Simulation summary

- inverse trirutile Mn₂TeO₆ [P4₂/mnm]: r2SCAN+U conduction-band effective mass parallel to the ab plane 7.2 m0, conduction-band effective mass along c 17 m0
- C₁₄H₁₂N₄PbS₂ [Pc]: r2SCAN+rVV10 conduction-band effective mass along c 2.1 m0, electron effective mass me* along the b direction 9.6 m0, effective mass of electrons normal to the (100) plane 32 m0
- GaIrS [Pmn2₁]: r²SCAN electron effective mass me* along the b direction 0.47 m0, effective electron mass in the a direction 0.54 m0, conduction-band effective mass along c 2.9 m0
- C₅H₉N₂O₄P [P2₁]: r2SCAN+rVV10 electron effective mass me* along the b direction 3.1 m0